Simulation summary

r2SCAN with HSE06 band edges run on ordered AlSb0.125As0.875 [F-43m], phosphorus at an interstitial site, alloy with ordered site occupancies (remark: a lower state may be missing; the guest may have taken a host atom's site; a charge may not be stable; a further charge may be stable) finished: highest stable charge = 3 e
r2SCAN with HSE06 band edges run on rhombohedral TiBaO3, bismuth incorporated on the titanium sublattice (remark: this method missed its lab check) finished: highest stable charge = 1 e, lowest stable charge = -1 e
DD-RSH-CAM run on ordered AlSb0.5As0.5 [P-4m2], chromium at an interstitial site, alloy with ordered site occupancies (remark: a lower state may be missing; a charge may not be stable; a further charge may be stable; this method missed its lab check) finished: highest stable charge = 2 e
r2SCAN with HSE06 band edges run on ScAl7N8 [Cm], Pd on Sc's site, an ordered alloy (remark: a charge may not be stable; the carriers may be the host's own) finished: highest stable charge = 3 e
DD-RSH-CAM run on orthorhombic Sb2Se3 [Pnma], ruthenium at an interstitial site (remark: a lower state may be missing; a charge may not be stable; a further charge may be stable; this method missed its lab check) finished: highest stable charge = 3 e
r2SCAN+rVV10 with HSE06 band edges run on GaAlSb2 [P-4m2], Ir on Ga's site, an ordered alloy (remark: a lower state may be missing) finished: highest stable charge = 1 e
DFT-HSE06 run on galena (PbS), phosphorus incorporated on the sulfur sublattice (remark: this method missed its lab check) finished: highest stable charge = 0.00 e, lowest stable charge = -1 e
DD-RSH-CAM run on ordered GeSe0.25S0.75 [P-1], arsenic incorporated on the sulfur sublattice, chemically ordered alloy, 2i site, 3 Ge neighbors, mean bond length 2.44 Å (remark: a charge may not be stable; a further charge may be stable; this method missed its lab check) finished: highest stable charge = 1 e
r2SCAN+rVV10 with HSE06 band edges run on BiSbTe3 [P2/m], silver incorporated on the bismuth sublattice, alloy with ordered site occupancies (remark: a further charge may be stable; this method missed its lab check) finished: highest stable charge = 0.00 e, lowest stable charge = -2 e
r2SCAN+rVV10 with HSE06 band edges run on cristobalite-like GeSe2 [I-42d], Sc on Ge's site (remark: this method missed its lab check) finished: highest stable charge = 1 e, lowest stable charge = -1 e
r2SCAN with HSE06 band edges run on ordered In0.25Al0.75As [P-43m], cadmium incorporated on the aluminum sublattice, alloy with ordered site occupancies (remark: this method missed its lab check) finished: highest stable charge = 0.00 e, lowest stable charge = -1 e
DFT-HSE06 run on Sb_S point defect in suspended monolayer 1T-ZrS2 (remark: a further charge may be stable) finished: highest stable charge = 2 e, lowest stable charge = -1 e